Computed values

According to PBEsol, InCu$_3$O$_2$ (Pmma) has a formation energy of -0.40 eV atom⁻¹.
At the PBEsol level, TaNb$_4$CrN$_6$ (P3m1) (under uniaxial strain of +1.6% in the [11$\bar{2}$0] direction, other dimensions fixed) shows a calculated bandgap of 0.00 eV.
At the PBEsol level, Ag$_2$CdTiO$_4$ (P$\bar{3}$m1) shows an electronic density of states near the Fermi level (within about 0.2 eV) of 0.866 states/eV per atom.
According to PBE, ordered YSc$_{0.5}$In$_{0.5}$N$_2$ (R$\bar{3}$m) has a directionally averaged hole effective mass (harmonic mean) of 0.435 m0, a Voigt–Reuss–Hill shear modulus of 98.72 GPa, a modulus of elasticity (Hill average) of 247.3 GPa, a stiffness matrix element C11 of 323.9 GPa and a stiffness matrix element C12 of 98.65 GPa.
At the PBE level, Li$_2$Au$_3$F$_6$ (C2/m) shows a volume of 14.8 Å3/atom.
According to GFN1-xTB (tight binding), α-Ga2O3 (R-3c) (+2% biaxial strain in the (0001) plane) has a wavenumber of the lowest-lying optical phonon at the Brillouin zone centre (negative if imaginary) of 71.00 1/cm.
According to PBEsol+U, ordered Mg$_{0.5}$Cd$_{0.5}$Cr$_2$Se$_4$ (F$\bar{4}$3m) (ferromagnetic configuration) has a net magnetic moment μ of 0.86 μB/atom.
According to PBE, LuNi$_4$C$_4$ (P4$_2$/n) has an a-axis length of 6.896 Å and a unit cell dimension c of 3.835 Å.
At the PBE level, K2MgHfO4 (C2/m) shows a directionally averaged hole effective mass (harmonic mean) of 2.063 m0.
According to r2SCAN, ordered Ca$_{0.5}$Ba$_{0.5}$ZrO$_3$ (P4/mmm) (remark: doubtful: it includes the strain energy of another functional's geometry) has a formation energy of -3.54 eV atom⁻¹.
At the PBEsol level, ordered Ta$_{0.5}$Nb$_{0.5}$Sb (Cm) shows a formation energy of -0.11 eV atom⁻¹.
At the WC level, PbTiO3 (R3m) shows a calculated bandgap of 2.12 eV.
According to PBE, ordered Sc$_{0.25}$In$_{0.25}$Al$_{0.5}$N (Pm) (under uniaxial strain of +3.6% in the [010] direction, other dimensions fixed) has a ⟨d$_{NN}$⟩ of 1.974 Å, a minimum first-shell coordination distance d$_{min}$ of N of 1.905 Å and a d$_{max}$ from N to its first coordination shell of 2.214 Å.
At the PBEsol level, TiAl$_3$O$_6$ (R3) (+2.25% equibiaxial strain in (0001)) shows an a-axis length of 4.997 Å, a unit cell dimension c of 13.05 Å, a mass per unit volume of 3.967 g/cm³, a ⟨d$_{NN}$⟩ of 1.910 Å, a minimum first-shell coordination distance d$_{min}$ of O of 1.885 Å and a d$_{max}$ from O to its first coordination shell of 2.124 Å.
According to PBE, ordered Ga$_{0.2}$Al$_{0.8}$P$_{0.2}$As$_{0.8}$ (R3m) (+2% equibiaxial strain in (0001)) (remark: without LO-TO splitting) has an ω$_{max}$(Γ) of 418 1/cm.
According to SevenNet-0 (machine-learned potential), VRu$_2$NiSi$_2$ (Pmc2$_1$) has a formation energy of -0.53 eV atom⁻¹.
At the PBE level, Cs4InNbBr12 (R-3m) (+1.6% uniaxial strain along [11-20]) (remark: doubtful) shows a directionally averaged hole effective mass (harmonic mean) of 2.210 m0.
At the HSE06@PBE level, GaAl2P3 (P3m1) (-0.5% biaxial strain in the (11-20) plane) shows a calculated E$_g$^dir of 2.947 eV.
At the PBEsol level, ordered AgSe$_{0.5}$S$_{0.5}$ (R$\bar{3}$m) shows an electronic density of states near the Fermi level (within about 0.2 eV) of 0.494 states/eV per atom and an average electron speed at the Fermi level of 7.214 10⁵ m/s.
At the SevenNet-0 (machine-learned potential) level, Ag$_2$NiSn (Pmmn) (remark: without LO-TO splitting) shows an ω$_{max}$(Γ) of 178 1/cm.
At the PBE level, KBiTe2 (R-3m) shows a stiffness matrix element C33 of 37.77 GPa, a stiffness matrix element C44 of 15.61 GPa, an isotropic Poisson ratio (VRH) of 0.258, a longitudinal wave speed c$_L$ in a polycrystal of 2.823 km/s, a shear sound speed (polycrystalline) of 1.611 km/s and a Debye characteristic temperature from elastic data of 158.5 K.
According to PBE+D3(BJ), SnCl$_4$ (P2/c) has a formation energy of -1.02 eV atom⁻¹.
According to PBEsol, ordered Si$_{0.5}$Sn$_{0.5}$ (C2/c) has an electronic density of states near the Fermi level (within about 0.2 eV) of 0.271 states/eV per atom.
At the PBE+D3(BJ) level, ordered InTe$_{0.5}$Se$_{0.25}$S$_{0.25}$ (P3m1) (uniaxially strained by -0.5% along [11$\bar{2}$0]) shows a mean lateral strain ε$_{lat}$ of 0.148 %.
According to PBEsol, Pt3PdGeSi3 (Pm) (+0.5% biaxial strain in the (010) plane) has an electronic density of states near the Fermi level (within about 0.2 eV) of 0.244 states/eV per atom, a strain energy of 0.447 meV/atom and a mean in-plane normal stress in the tension-positive convention of 1.041 GPa.
At the PBEsol level, MgTi$_2$O$_4$ (Fd$\bar{3}$m) (+1% equibiaxial strain in (001)) shows a net magnetic moment μ of 0.05 μB/atom.
At the PBE level, CaCdGeP$_2$ (P6$_3$mc) (uniaxially strained by +1% along [11$\bar{2}$0]) (remark: doubtful: so small a gap may close between the k-points) shows a calculated bandgap of 0.06 eV.
At the LDA level, YCl (P6$_3$mc) shows a volume of 24.0 Å3/atom.
At the PBE+D3 level, In5AlP6 (Cm) (-3% uniaxial strain along [001]) shows a directionally averaged hole effective mass (harmonic mean) of 0.182 m0.
According to r2SCAN, LaNiSi$_2$ (Cmcm) has an electronic density of states near the Fermi level (within about 0.2 eV) of 0.408 states/eV per atom.
According to PBE, Ca$_2$CoNi$_6$P$_4$ (Pmn2$_1$) has a largest single-site spin moment (m$_{max}$) of 0.000 μ_B.
According to PBE+D3(BJ), Ta$_2$Mo$_2$O$_{11}$ (R$\bar{3}$m) (uniaxially strained by +1.5% along [11$\bar{2}$0]) has an electron effective mass m* of 0.71 m0.